optB88-vdW//rev-vdW-DF2 run on the reaction Ir(cod)(Cp)* + O* → Ir(cod)* + cyclo[CH(O)CHCHCHCH]* on Ir(211) precovered with 7.7 O per nm², 1.82 nm² cell, cod: 1,5-cyclooctadiene (remark: the same calculation in rev-vdW-DF2 missed its lab check on clean surfaces' barriers; the path may rise further; the barrier may be too low, as DFT didn't follow the whole path; only an estimate, as no saddle converged) finished: Ea relative to separately adsorbed reactants = 1.38 eV
RPBE//rev-vdW-DF2 run on reaction Al(N(CH3)2)3* + CuI* → Al(N(CH3)2)3I* + Cu* on Al/Cu-terminated η2-CuAl(001) (axes b < c < a) (remark: the barrier may be too low, as DFT didn't follow the whole path) finished: Ea relative to separately adsorbed reactants = 1.35 eV
optB88-vdW//rev-vdW-DF2 run on MoOCl4* + Al* → MoOCl3* + AlCl* on Mo(110) predosed to 14.3 Al per nm², lateral cell area: 1.12 nm² (remark: the same calculation in rev-vdW-DF2 missed its lab check on clean surfaces' barriers; it may split as it lands; only an estimate, as no saddle converged) finished: Ea relative to separately adsorbed reactants = 0.69 eV
RPBE//rev-vdW-DF2 run on reaction H2O* + O* → 2 OH* on Al/Cu-terminated θ-CuAl2(101) finished: Ea relative to separately adsorbed reactants = 0.24 eV
r²SCAN+rVV10//rev-vdW-DF2 run on reaction TiCpCl3* + SiH3* → TiCpCl2* + SiH3Cl* on Si/Ti-terminated C54-TiSi2(131) (axes a < b < c) (remark: the same calculation in rev-vdW-DF2 missed its lab check; a much lower path may exist) finished: Ea relative to separately adsorbed reactants = 2.05 eV
r²SCAN+rVV10//rev-vdW-DF2 run on the reaction Ru(chd)(CO)3* + O* → Ru(chd)(CO)2* + CO2* on Ru(10-15) precovered with 5.9 O per nm², 1.69 nm² cell, chd: 1,3-cyclohexadiene (remark: the same calculation in rev-vdW-DF2 missed its lab check on clean surfaces' barriers; a ligand is bound by another atom than usual; the layer rearranges into a higher form than its reference, and a lower one may exist; an adsorbed state may be short-lived; the barrier may be far too high, as the path may not begin at the reactant's lowest pose; the search may have missed a lower arrangement of the layer) finished: Ea relative to separately adsorbed reactants = 1.61 eV
r²SCAN+rVV10//rev-vdW-DF2 run on HCOOH* + F* → HCOO* + HF* on Rh(111) predosed to 9.9 F per nm², lateral cell area: 1.01 nm² (remark: the same calculation in rev-vdW-DF2 missed its lab check on clean surfaces' barriers; only an estimate, as no saddle converged; the slab's lower magnetic state isn't used) finished: Ea relative to separately adsorbed reactants = 0.56 eV
optB88-vdW//rev-vdW-DF2 run on the reaction Hf(NH)Cl3* + H* → Hf(NH)Cl2* + HCl* on Hf/N-terminated HfN(100) (remark: the same calculation in rev-vdW-DF2 missed its lab check; freeing the products takes more than this barrier; the path's real top is probably higher; only an estimate, as no saddle converged; a reactant or product has no intact minimum) finished: Ea relative to separately adsorbed reactants = 3.25 eV